DFT results

B1WC gives triclinic Br1 Cl2 Cu2 Hg1 I1 [No. 1] (remark: doubtful: it includes the strain energy of another functional's geometry) an energy relative to the composition-weighted average of Cu2HgBr3I and Cu2HgCl3I in their P1 forms of 0.402 meV atom⁻¹.